Computed values

| Crystal | Symmetry | Method | Shear modulus of elasticity [GPa] | E-modulus [GPa] |
|---|---|---|---|---|
| V3Tl2O7 | #159 | r²SCAN+U | 13 | 36 |
| Re2WN | #187 | GGA-PBEsol | 207 | 529 |
| InZn2PS2 | #29 | r²SCAN+rVV10 | 33 | 87 |
| TaTi6FeO16 | #12 | r²SCAN+U | 116 | 298 |